| Crystal | System | Theory | Remark | Result |
|---|---|---|---|---|
| amorphous InGaZnO4 (cooled at 270 K/ps) | Ga atom (bonded to 4 O at 1.83 to 1.87 Å), defect-free, quenched sample 3 | HSE06 on r²SCAN geometries | such values missed their lab check; a learned potential made the glass; the sign means little, as η is near 1 | ⁷¹Ga quadrupolar coupling constant C_Q -15.8 MHz |
| amorphous Ga₂O₃ | Ga atom (bonded to 4 O at 1.83 to 1.90 Å) (the lower in coupling of 2 such), non-defective cell, melt-quench realization 1 | LAK on r²SCAN geometries | such values missed their lab check; a learned potential made the glass | ⁷¹Ga quadrupolar coupling constant C_Q -25.6 MHz |
| amorphous Ga-Zn oxide (Ga:Zn = 1:5) | Ga atom (bonded to 4 O; 3.82 Å from the defect) at an O vacancy holding two H (charge +2; as one H on metal and a hydroxyl; the missing O was bonded to 2 Ga and 1 Zn; nearest metals Ga at 1.4 Å, Zn at 1.9 Å, Ga at 2.3 Å, Zn at 3.6 Å and Zn at 3.6 Å) | r²SCAN | such values missed their lab check; a learned potential made the glass; includes a lasting rearrangement of the glass | ⁷¹Ga quadrupolar coupling constant C_Q 15.9 MHz; EFG tensor asymmetry 0.73 |
| amorphous 1:1:2 indium-gallium-zinc oxide | Ga atom (neighbours O at 1.87, 1.90, 1.93, 1.97 and 2.18 Å; nearest metal In at 2.94 Å; 2.25 Å from the defect) at interstitial H (charge +1; as a hydroxyl; nearest metals Ga at 2.3 Å, Zn at 2.4 Å, Zn at 2.5 Å, Zn at 2.6 Å and In at 3.1 Å) | HSE06 on r²SCAN geometries | such values missed their lab check; a learned potential made the glass | ⁷¹Ga quadrupolar coupling constant C_Q 13.3 MHz; EFG tensor asymmetry 0.46 |
| amorphous 2:1:1 indium-gallium-zinc oxide | Ga atom (bonded to 4 O; 3.20 Å from the defect) at interstitial H (charge -1; as H on metal; nearest metals In at 1.8 Å, Ga at 2.6 Å, Zn at 2.7 Å, Zn at 2.7 Å and In at 2.7 Å) | HSE06 on r²SCAN geometries | such values missed their lab check; a learned potential made the glass; usually not the lowest form at this charge; includes a lasting rearrangement of the glass; the sign means little, as η is near 1 | ⁷¹Ga quadrupolar coupling constant C_Q 16.4 MHz |
| amorphous In-Ga oxide (In:Ga = 1:1) | Ga atom (with a share of the trapped electrons; neighbours O at 1.90, 1.90, 2.02 and 2.18 Å; nearest metal In at 2.65 Å; 1.71 Å from the defect) at an O vacancy holding one H (charge -1; as H on metal; the missing O was bonded to 1 In and 2 Ga; nearest metals In at 1.5 Å, Ga at 1.7 Å, Ga at 2.7 Å, Ga at 3.5 Å and In at 3.7 Å) | HSE06 on r²SCAN geometries | such values missed their lab check; a learned potential made the glass; metals trap two of the electrons, and in HSE06 such forms are almost never as stable as charge +1 | ⁷¹Ga quadrupolar coupling constant C_Q 12.7 MHz; EFG tensor asymmetry 0.41 |
| amorphous 2:2:1 indium-gallium-zinc oxide | Ga atom (bonded to 5 O; to 4 O without the defect; 2.35 Å from the defect) at interstitial H (charge -1; as a hydroxyl; nearest metals Ga at 2.3 Å, In at 2.5 Å, In at 2.7 Å, In at 2.9 Å and Zn at 3.2 Å) | LAK on r²SCAN geometries | such values missed their lab check; a learned potential made the glass; metals trap two of the electrons, and in HSE06 such forms are almost never as stable as charge +1 | ⁷¹Ga quadrupolar coupling constant C_Q -19.2 MHz |
| a-GaZnO (Ga:Zn = 1:2) | Ga atom (bonded to 4 O at 1.83 to 1.88 Å) (the 2nd highest in coupling of 3 such), non-defective cell, melt-quench realization 2 | LAK on r²SCAN geometries | such values missed their lab check; a learned potential made the glass; the sign means little, as η is near 1 | ⁷¹Ga quadrupolar coupling constant C_Q 13.1 MHz |
| a-InGaO (In:Ga = 1:5) | Ga atom (bonded to 4 O; 3.96 Å from the defect) at an O vacancy holding one H (charge +1; as H on metal; the missing O was bonded to 3 Ga; nearest metals Ga at 1.8 Å, Ga at 1.8 Å, Ga at 2.2 Å, Ga at 3.5 Å and Ga at 3.9 Å) | HSE06 on r²SCAN geometries | such values missed their lab check; a learned potential made the glass | ⁷¹Ga quadrupolar coupling constant C_Q 22.4 MHz |
| amorphous 2:1:3 indium-gallium-zinc oxide | Ga atom (bonded to 4 O; 3.95 Å from the defect) at an O vacancy holding two H (charge +2; as one H on metal and a hydroxyl; the missing O was bonded to 1 In and 3 Zn; nearest metals Zn at 1.7 Å, Zn at 2.2 Å, Zn at 2.2 Å, In at 2.5 Å and Zn at 3.0 Å) | r²SCAN | such values missed their lab check; a learned potential made the glass | ⁷¹Ga quadrupolar coupling constant C_Q 20.0 MHz; EFG tensor asymmetry 0.47 |
| amorphous 3:1:1 indium-gallium-zinc oxide | Ga atom (with a share of the trapped electrons; neighbours O at 1.85, 1.87 and 1.98 Å; nearest metal In at 2.67 Å; 4.91 Å from the defect) at an O vacancy holding one H (charge -1; as H on metal; the missing O was bonded to 3 In and 1 Ga; nearest metals Ga at 1.7 Å, In at 2.4 Å, In at 2.6 Å, In at 2.9 Å and In at 3.4 Å) | HSE06 on r²SCAN geometries | such values missed their lab check; a learned potential made the glass; it may ionize in a larger cell; metals trap two of the electrons, and in HSE06 such forms are almost never as stable as charge +1; includes a lasting rearrangement of the glass; the sign means little, as η is near 1 | ⁷¹Ga quadrupolar coupling constant C_Q -19.1 MHz; EFG tensor asymmetry 1 |
| amorphous 4:1:1 indium-gallium-zinc oxide | Ga atom (bonded to 5 O; 3.24 Å from the defect) at an O vacancy (charge +2; the missing O was bonded to 3 In and 1 Zn; nearest metals Zn at 2.1 Å, In at 2.4 Å, In at 2.7 Å, In at 2.8 Å and Ga at 3.2 Å) | HSE06 on r²SCAN geometries | such values missed their lab check; a learned potential made the glass; includes a lasting rearrangement of the glass; the sign means little, as η is near 1 | ⁷¹Ga quadrupolar coupling constant C_Q -15.4 MHz |
| a-GaZnO (Ga:Zn = 1:1) | Ga atom (bonded to 4 O at 1.80 to 1.93 Å), non-defective cell, melt-quench realization 2 | LAK on r²SCAN geometries | such values missed their lab check; a learned potential made the glass | ⁷¹Ga quadrupolar coupling constant C_Q 19.0 MHz |
| a-InGaO (In:Ga = 1:2) | Ga atom (neighbours O at 1.86, 1.86, 1.87 and 1.98 Å; H at 1.81 Å; nearest metal In at 2.97 Å; 1.81 Å from the defect) at interstitial H (charge -1; as H on metal; nearest metals Ga at 1.8 Å, In at 1.9 Å, In at 2.7 Å, Ga at 2.9 Å and Ga at 3.4 Å) | HSE06 on r²SCAN geometries | such values missed their lab check; a learned potential made the glass; usually not the lowest form at this charge | ⁷¹Ga quadrupolar coupling constant C_Q -10.7 MHz; EFG tensor asymmetry 0.81 |
| amorphous 1:2:1 indium-gallium-zinc oxide | Ga atom (bonded to 4 O at 1.79 to 1.90 Å) (the lower in coupling of 2 such), non-defective cell, melt-quench realization 1 | HSE06 on r²SCAN geometries | such values missed their lab check; a learned potential made the glass; the sign means little, as η is near 1 | ⁷¹Ga quadrupolar coupling constant C_Q 18.3 MHz |
| a-InGaO (In:Ga = 3:1) | Ga atom (bonded to 4 O; 3.43 Å from the defect) at an O vacancy holding one H (charge +1; as H on metal; the missing O was bonded to 3 In and 1 Ga; nearest metals In at 2.1 Å, In at 2.4 Å, In at 2.5 Å, Ga at 3.2 Å and Ga at 3.4 Å) | r²SCAN | such values missed their lab check; a learned potential made the glass; includes a lasting rearrangement of the glass | ⁷¹Ga quadrupolar coupling constant C_Q 15.9 MHz; EFG tensor asymmetry 0.39 |